[HSE06] Ni4Mg3In5 (P-43m, cubic): average DOS within approximately ±0.4 eV of the Fermi level = 0.418 states/eV per atom
[MACE-MPA-0 (machine-learned potential)] Pb2Sn2SeTe3 (R3m, rhombohedral), +1% biaxial strain parallel to (0001): lowest zone-centre optic mode frequency (negative when imaginary) = 13.85 cm⁻¹
[r2SCAN] Sc6Si2GeSe3 (C2/m, monoclinic): Ge–neighbour distance averaged over the 6 closest atoms = 2.703 Å, Si–neighbour distance averaged over the 6 closest atoms = 2.692 Å
[PET-OMat-S (machine-learned potential)] Ti4SiC2S (P-6m2, hexagonal): bulk modulus B = 171 GPa
[r2SCAN] Sr2AuAs (R-3m, rhombohedral): directionally averaged hole effective mass (harmonic mean) = 0.456 mₑ, total-energy difference E − E_Fm-3m = 39.36 meV atom⁻¹
[rVV10] Ca3SnSe4 (P4/mmm, tetragonal): volume = 27 A^3/atom
[HSE06] SrPbF6 (R-3, rhombohedral), constrained to the SrSnF6 lattice: calculated band gap Eg = 6.2 eV
[r2SCAN] Ba2InO3F (P4/nmm, tetragonal), +1% biaxial strain parallel to (001): total energy per atom referenced to zero strain = 1.708 meV atom⁻¹, ⟨σ∥⟩ (tension positive) = 1.551 GPa